Calculated properties

Formula	Symmetry	Case	Theory	Computed max. energy gap near E_F [eV]	Computed occupied-unoccupied gap [eV]	experiment
orthorhombic Al8As6PSb	Pmm2, No. 25	silicon atom occupying a phosphorus lattice site, substituted fraction x = 1/4	DFT-HSE06	1.222	0.000	-
orthorhombic silica	P212121, No. 19	-	DD-RSH-CAM	10.95	10.95	SiO2 (quartz, P3121): band gap = 9.3 eV (single crystal, 298 K, indirect)